Computed values

According to DD-PBE0 on HSE06 geometries, C on O's site next to C on O's site in monoclinic ZrO2 (P21/c) (charge +1, spin 1/2, on the O site with 3 Zr at a mean 2.09 Å and the O site with 3 Zr at a mean 2.09 Å, about C1 symmetry, nucleus: O with 4 Zr at 2.13 to 2.34 Å, 2.74 Å from the atom with the most spin) has a ¹⁷O isotropic hyperfine coupling constant of -5.08 MHz, a uniaxial hyperfine constant b of the oxygen-17 nucleus (A∥ = a + 2b) of -1.94 MHz, a quadrupolar coupling constant χ of oxygen-17 of -0.80 MHz and a ∫(ρ↑ − ρ↓) dV over the atom's Voronoi cell of 0.015 electrons. According to RPBE on r²SCAN+rVV10 geometries, a short-circuited TiN(111)/Hf0.5Zr0.5O2(001)/TiN(111) capacitor with a polar Pca2_1 film and Ti-terminated electrodes (8 cation planes thick, ordered alloy, rock-salt TiN strained to fit the film, abrupt single-domain model, polarization counted from cubic fluorite, with 1 O added for each outermost cation at its top interface) (remark: not checked against measurements; a band edge is near the Fermi level in r2SCAN+rVV10, so carriers may spill into the film; electrons in the film probably pin an interface's barrier; such voltages were far off in lab checks, mostly with the wrong sign) has a built-in voltage V_bi (top minus bottom electron barrier, D = 0) of 0.35 V. At the harmonic transition-state theory on optB88-vdW//rev-vdW-DF2 level, CH3CH(CH3)OH* → CH3C(CH3)OH* + H* on Mo(110), 1.1 C6H5CH3 per nm² precoverage (lateral cell area: 1.75 nm²) (remark: the same calculation in rev-vdW-DF2 missed its lab check on clean surfaces' barriers; any barrier to entering the layer is left out; may be too fast, as any rise to the separated fragments isn't counted) shows a base-10 logarithm of the reaction probability per incident gas molecule at 300 °C, if not blocked by the layer of -3.0. At the r²SCAN+rVV10//rev-vdW-DF2 level, the reaction CH3OH* → CH2OH* + H* on Rh(111) precovered with 1.3 hfac per nm² (1.57 nm² cell, hfac: hexafluoroacetylacetonate) (remark: not checked against measurements; the slab's lower magnetic state isn't used) shows a reaction energy at infinite separation of the adsorbed species of -0.03 eV. According to HSE, indium on the hafnium site near the interface of a-HfO2 on a-In3GaZn2O8 (0.7 Å deep in the a-HfO2 layer measured from interface 2, bonded to 8 O) (remark: one site in one model; this method missed its lab check) has an isotropic hyperfine coupling constant A_iso of the 17O nucleus with the most spin density, charge state 0 of -51.0 MHz. According to PBEsol + non-self-consistent spin-orbit coupling on rescaled r²SCAN geometries, a freestanding 0.64-nm-thick (110)-oriented thin film of cubic HfN (Fm-3m) (number of atomic layers: 4, T: 300 K, transport axis: [001]) (remark: not checked against measurements; functionals differ widely on its moments; very sensitive to the Fermi level; run without spin, though it may be magnetic) has a width-normalized ballistic conductance at ΔE_F = -0.2 eV of 4.00 G₀/nm, a width-normalized ballistic conductance at ΔE_F = -0.1 eV of 3.60 G₀/nm, a width-normalized ballistic conductance at ΔE_F = +0.1 eV of 5.67 G₀/nm and a width-normalized ballistic conductance at ΔE_F = +0.2 eV of 6.22 G₀/nm. According to RPBE//r²SCAN+rVV10, the reaction CH3* → CH2* + H* (decomposition of an adsorbed fragment; the group's H moves to a surface Si atom that is bonded to its site, and its C atom bonds to a surface Si atom that is bonded to its site) at neighbouring atoms of two dimers in one row (Si-CH3 and Si-H) on Si(001)-2×1, otherwise clean (lateral cell size 2.36 nm²) (remark: not checked against measurements) has a reaction energy (to the product, at the best site found) of 0.17 eV. At the r²SCAN with half a core hole level, an O atom (neighbours Ga at 1.93 Å (which has 4 O), In at 2.08 Å (5 O), In at 2.23 Å (6 O); 1.95 Å from the defect) at an O vacancy (charge +2; the missing O was bonded to 3 In and 1 Zn; nearest metals In at 2.1 Å, In at 2.4 Å, In at 2.7 Å, Zn at 2.8 Å and Zn at 3.4 Å) in In-Ga-Zn oxide (amorphous, 2:1:3 metal atomic ratio) (1 eV line broadening, absolute energy scale set by the measured peak of ZnO) (remark: such values missed their lab check; a learned potential made the glass; includes a lasting rearrangement of the glass) shows an O K-edge absorption onset at a cross section of 0.25 Mb of 531.06 eV, a center of gravity of the O K-edge absorption from 528 to 548 eV of 538.48 eV, a position of the 1st of 4 absorption peaks at the O K edge of 533.0 eV, an energy of the 2nd of 4 maxima in the oxygen K-edge X-ray absorption spectrum of 538.3 eV, an energy position of peak 3 of 4 in the O K-edge absorption spectrum of 542.4 eV and a photon energy of the 4th of 4 absorption maxima at the oxygen K edge of 545.5 eV. At the LDA on r²SCAN+rVV10 geometries level, a shorted parallel-plate capacitor made of (0001)-oriented WZ Al0.67Sc0.33N and (111)-oriented, titanium-terminated TiN electrodes (8 cation planes thick, ordered alloy with zigzag chains of the rarer cation, rock-salt TiN strained to fit the film, abrupt single-domain model, with Nb in place of the metal of the electrode's first plane at its top interface) (remark: not checked against measurements; the electrode is strained by up to 5.6%) shows a change in mean electron barrier of both interfaces on polarization reversal (P_up − P_down) of -0.05 eV and an energy difference between polarization states (up minus down) of -0.27 J/m^2. At the CCSD(T)//ωB97X-D3(BJ) level, the gas-phase dissociative ionization e⁻ + SiCl3(OSiMe3) → SiCl2(OSiMe3) + Cl⁺ + 2 e⁻ (remark: not checked against measurements) shows a thermochemical threshold at 0 K of 17.74 eV. At the PBEsol ΔSCF on HSE06 geometries level, a Si atom (bonded to 3 O at 1.59 to 1.78 Å and 1 Si at 2.32 Å; 1.7 Å from the defect's centre; 0.9 Å into the amorphous Si4O5N2 from the interface) at an N vacancy (charge +1; 1.9 Å into the amorphous Si4O5N2 from the interface) in a stack of Si4O5N2 on Si(001) (remark: atoms' shifts narrowly missed their lab check; one small model of the interface; atoms move off their sites; the frozen core made Si's shifts 12% too large in test molecules; includes this model's interface dipole) shows a Si 2p core-level shift relative to the mean binding energy inside defect-free Si of 3.02 eV, a silicon 2p chemical shift excluding final-state screening, referred to the average photoemission line inside the Si without the defect of 1.82 eV and a Si 2p final-state shift, referenced to the mean peak position in the interior of the pristine Si of 1.20 eV. According to r²SCAN, F on O's site next to Y on Zr's site in HfZrO4 (Pc) (polar orthorhombic phase, Hf and Zr in alternate (001) planes, charge 0, on the O site with 2 Zr at 2.04 to 2.16 Å and 1 Hf at 2.13 Å) (remark: such values missed their lab check, which had only other elements; the frozen core may make Hf's shifts 10 to 20% too large) has a defect-induced change in the 4f binding energy of one hafnium atom 3.0 Å from the center of the defect (initial-state model, relative to the perfect crystal) of 0.15 eV. According to ωB97X-D3(BJ), the gas-phase ligand exchange MoF6 + Ga(CH3)3 → Mo(CH3)F5 + Ga(CH3)2F has a Mo-C bond length in the first product (bond formed by the reaction) of 2.11 angstrom, a Mayer bond order (MBO) of the newly formed Mo–C bond in the first product of 1.10, a Mo Hirshfeld charge (first product) of 1.07 e, a newly formed Ga–F bond distance in product 2 of 1.78 angstrom, a Ga-F Mayer BO (bond formed, product 2) of 0.93 and a Hirshfeld charge of the gallium atom in the second product of 0.59 e. At the HISS level, V_O defect in amorphous In-Ta oxide, In/Ta = 5/1 (electron chemical potential at the CBM, ½O2 as the reservoir) (remark: a learned potential made the glass; not checked against measurements; single trapped electrons weren't searched, and may be lower in hybrids) shows a formation energy spread (1σ) over sites at charge +2 of 0.88 eV. At the binary-encounter-Bethe (BEB) theory on G0W0 levels//ωB97X-D3(BJ) level, gaseous Ir(chd) (name: (1,3-cyclohexadiene)iridium) (remark: not checked against measurements) shows a total electron impact ionisation cross-section at 50 eV of 23.8 Å², a total electron impact ionisation cross-section at 70 eV of 24.5 Å², a total electron impact ionisation cross-section at 100 eV of 23.5 Å², a total electron impact ionisation cross-section at 200 eV of 18.3 Å², a total electron impact ionisation cross-section at 500 eV of 10.6 Å² and a total electron impact ionisation cross-section at 1000 eV of 6.42 Å². At the RPBE level, cubic ScAl3 (Pm-3m) (L12 structure, tension along [111] at a constant negative pressure of −2 GPa, other stresses relaxed, stress and strain taken relative to the hydrostatic state) (remark: not checked against measurements) shows a theoretical tensile strength, taken at the first true-stress peak of 11.5 GPa and an engineering tensile strain at peak stress of 20 %. According to rev-vdW-DF2//r²SCAN+rVV10, NH2 on the α-Al2O3(0001) facet, hydroxylated with 5.1 terminal and 5.1 bridging OH per nm² (coverage 0.73 per nm², reacted: NH3 (with H from the surface, unbound)) (remark: not checked against measurements; other products may be lower) has an adsorption energy of the reacted state relative to the gas-phase molecule (negative if exothermic) of -1.55 eV. According to BEEF-vdW + harmonic transition-state theory on rescaled rev-vdW-DF2 geometries and vibrations, outward diffusion of N at the ferromagnetic Ni(111) surface (2.1 N nm⁻², initial state: lowest-energy site 2.15–4.3 Å deep, final state: lowest-energy site ≤ 2.15 Å deep) (remark: the same calculation in rev-vdW-DF2 missed its lab check) has a log₁₀ k (T = 200 °C, k in s⁻¹) of -3.2, a log₁₀ k (T = 300 °C, k in s⁻¹) of -0.4 and a log₁₀ k (T = 400 °C, k in s⁻¹) of 1.6. At the r²SCAN level, an O atom (bonded to 3 In; 2.80 Å from the defect) at interstitial H (charge -1; as H on metal; nearest metals Zn at 1.7 Å, In at 1.9 Å, Zn at 2.9 Å, Zn at 3.3 Å and Zn at 3.4 Å) in amorphous In-Zn oxide (In:Zn = 1:1) (remark: such values missed their lab check; a learned potential made the glass; usually not the lowest form at this charge; includes a lasting rearrangement of the glass) shows a ¹⁷O C_Q of 5.48 MHz and an electric-field-gradient (EFG) asymmetry η of 0.43. At the r²SCAN level, the Si_2O≡Si• center near the interface in model 2 of HfO2/SiO2 on Si(001) (0.5 Å into the Si from interface 1, the upper (001) face of Si against SiO2, total charge 0, reaction: Si• + H2O → Si-OH + H) (remark: one path at one site in one model; the released atom ends up bonded, not free; not checked against measurements) shows a forward activation energy of 0.38 eV, an energy of the transition state relative to the final state of 2.07 eV and an E_FS − E_IS of -1.69 eV. At the LC-ωPBE-D3(BJ)/SMD//B3LYP-D4 with no outer waters and a literature proton hydration energy level, the aqueous equilibrium [Y(C4H5O6)(H2O)6]²⁺ ⇌ [Y(C4H4O6)(H2O)5]⁺ + H2O + H⁺ (ligand, in any protonation state: L-tartrate) (remark: the same calculation in ωB97M-V/SMD missed its lab check; the method's mean absolute error on like measurements is 4.1 log units) shows an acidity constant pK_a at 25 °C of 0.8. According to r²SCAN+rVV10, the antipolar Pbca phase of ZrO2 with 6.25% cation-site Y and 3.12% anion-site Cl substitution (relaxed lattice parameters and positions (zero stress), one Zr30Y2O62Cl2 SQS, no configurational averaging) has an average effective coordination number of Y of 6.6, an average first-shell bond length of Y of 2.283 angstrom, an average effective coordination number of Zr of 6.7, an average first-shell bond length of Zr of 2.154 angstrom, an average effective coordination number of O of 3.4 and an average first-shell bond length of O of 2.156 angstrom. At the PBEsol on HSE06 geometries level, Ge_La-Ge_La in A-La2O3 (charge -1, spin 1/2, about C1 symmetry, nucleus: Ge with 3 O at 1.93 to 1.97 Å, part of the defect, 4.18 Å from the atom with the most spin) (remark: this charge is never the stable one) shows a nuclear quadrupole coupling constant C_Q of ⁷³Ge of 56.3 MHz and a ∫(ρ↑ − ρ↓) dV over the atom's Voronoi cell of 0.000 electrons. According to optB88-vdW//rev-vdW-DF2, CH2CHNH2* → CHCHNH2* + H* on the Al-terminated Ni2Al3(10-11) surface (remark: the same calculation in rev-vdW-DF2 missed its lab check; a much lower path may exist) has a forward barrier E_a,fwd, referenced to the adsorbed reactant of 1.58 eV and an E_a,app (from the gas-phase reactant) of -0.78 eV. According to r²SCAN, V_In-S_As in CuAu-I ordered GaInAs2 (P-4m2) (In and Ga in alternate (001) planes (the real alloy is mostly random), charge -2, atom: As with 2 Ga at 2.45 Å and 1 In at 2.61 Å, 2.2 Å from the defect) has a QTAIM atomic charge of As in the ground state of -0.52 e and a change in As Bader charge relative to the perfect crystal of 0.17 e. According to DD-r²SCAN, the point defect N_O in orthorhombic HfO2 (Pca2_1) (O site, CN = 4 (Hf), d_avg = 2.18 Å, M = 0 μB (q = +7), 1 μB (q = +6)) (remark: it has rearranged away from the named sites; a lower electronic state was found; one charge is never the lowest (negative U); an unsure charge correction; a lower structure may be missing; such values missed their lab check) has a vertical photoluminescence energy for electron capture at charge +7 of 1.21 eV and an E_opt (vertical), hole photoionization to the valence band from charge +7 of 5.67 eV. According to G0W0@ωB97X-D3(BJ)//ωB97X-D3(BJ), gaseous GaMe(CF3) (name: methyl(trifluoromethyl)gallium) (remark: not checked against measurements) has an electron binding energy of occupied level 7, numbered downward from the highest with degenerate levels taken together of 14.6 eV, an electron binding energy of occupied level 8, numbered downward from the highest with degenerate levels taken together of 14.7 eV, an electron binding energy of occupied level 9, numbered downward from the highest with degenerate levels taken together of 14.7 eV, an electron binding energy of occupied level 10, numbered downward from the highest with degenerate levels taken together of 15.3 eV, an electron binding energy of occupied level 11, numbered downward from the highest with degenerate levels taken together of 16.3 eV and an electron binding energy of occupied level 12, numbered downward from the highest with degenerate levels taken together of 18.8 eV. At the HSE level, the point defect Ir_Zn in zincite (ZnO) (charge 0, spin 3/2, about C3v symmetry, nucleus: O with 4 Zn at 1.97 to 1.98 Å, 3.31 Å from the atom with the most spin) shows a ¹⁷O isotropic hyperfine coupling constant of -1.84 MHz, a uniaxial hyperfine constant b of the oxygen-17 nucleus (A∥ = a + 2b) of -0.44 MHz, a quadrupolar coupling constant χ of oxygen-17 of 0.17 MHz, an EFG asymmetry (V_xx − V_yy)/V_zz of 0.00, a ∫(ρ↑ − ρ↓) dV over the atom's Voronoi cell of 0.010 electrons and a l = 0 projected spin population in the atom's PAW sphere of 0.001 electrons. At the r²SCAN+rVV10 level, a free-standing fluorite-type CeO2 (Fm-3m) nanosheet with (111) faces and 5 cation layers (top and bottom surfaces each with 1 × (3 O exchanged for 2 N) per 51 Å² cell) (remark: the same calculation in HSE06 missed its lab check; the k-mesh can miss a band edge) shows an IP (bulk VBM, average of both sides) of 5.72 eV. According to r²SCAN+rVV10, (La, Ta)-codoped t-ZrO2 (P42/nmc) with dopants on 6.25% and 6.25% of cation sites, respectively (epitaxially strained to the (001) plane of the polar phase at +2% biaxial strain, in its own lowest-energy orientation, single Zr28La2Ta2O64 SQS) (remark: this method missed its lab check; the tetragonal cell is distorted, and is tetragonal only on average) has an energy difference from the polar Pca2_1 film, E − E_film(Pca2_1) of 4.5 meV per formula unit. According to HSE06 ΔSCF on HSE06+D3(BJ) geometries, a Si atom (bonded to 3 O at 1.63 to 1.65 Å and 1 Si at 2.43 Å; 1.4 Å from the defect's centre; 7.1 Å into the amorphous SiO2 from the interface) at an O vacancy (charge 0; 7.6 Å into the amorphous SiO2 from the interface) in a stack of monolayer MoS2 capped with amorphous SiO2 (remark: atoms' shifts narrowly missed their lab check; one small model of the interface; the frozen core made Si's shifts 12% too large in test molecules) has a defect-induced shift in the Si 2p binding energy of the same atom of -0.64 eV. According to r²SCAN, an O atom (bonded to 2 Ga and 1 Zn; 2.77 Å from the defect) at an O vacancy holding two H (charge +2; as one H on metal and a hydroxyl; the missing O was bonded to 2 Ga and 2 Zn; nearest metals Ga at 1.9 Å, Zn at 1.9 Å, Ga at 2.4 Å, Zn at 2.5 Å and Zn at 3.3 Å) in gallium zinc oxide (amorphous, 2 Ga per 1 Zn) (remark: such values missed their lab check; a learned potential made the glass) has a ¹⁷O C_Q of 5.47 MHz and an electric-field-gradient (EFG) asymmetry η of 0.30.